When monoclinic Ta2NiS2O4 in Cm is calculated with PBEsol (remark: doubtful), the formation energy from the elements is -1.7 eV atom⁻¹.
When Ca2Pd4SiGeAs2 in Amm2 is calculated with OFR2, the formation energy from the elements is -0.8 eV atom⁻¹.
We ran rev-vdW-DF2 on tetragonal Ir4ZrMg3 in P4/mmm (remark: doubtful: it includes the strain energy of another functional's geometry) and found that its formation energy from the elements is -0.5 eV atom⁻¹.
When trigonal CdZn5Te6 in P31m is calculated with LAK (remark: doubtful: it includes the strain energy of another functional's geometry), the formation energy from the elements is -0.6 eV atom⁻¹.
We ran r2SCAN+D3(BJ) on tetragonal ThCs2Br5I in I4mm and found that its formation energy from the elements is -2.2 eV atom⁻¹.
When KLaSnF6 in P3 is calculated with HSE06, the formation energy from the elements is -3.3 eV atom⁻¹.
We ran revTPSS on orthorhombic Ta2O5 (tantalum pentoxide) in Cmmm (Cmmm starting structure) (remark: doubtful: it includes the strain energy of another functional's geometry) and found that its formation energy from the elements is -2.7 eV atom⁻¹. When Ta2O5 (phase not stated) is measured, the formation enthalpy is -2040 kJ/mol, or -3.02 eV/atom (298 K).
We ran r2SCAN on rhombohedral Al5AsSb4 in R3m and found that its formation energy from the elements is -0.3 eV atom⁻¹.
When monoclinic Y6P3TeS2 in C2/m is calculated with PBEsol, the formation energy from the elements is -1.8 eV atom⁻¹.
When monoclinic Al2AuAg3La2Mg2 in C2 is calculated with r2SCAN+SOC, the formation energy from the elements is -0.4 eV atom⁻¹.
When trigonal ZnRa2F6 in P-3m1 is calculated with r2SCAN, the formation energy from the elements is -3.6 eV atom⁻¹.
We ran PET-OMat-S (machine-learned potential) on cubic AlCuNiZr in F-43m and found that its formation energy from the elements is -0.5 eV atom⁻¹.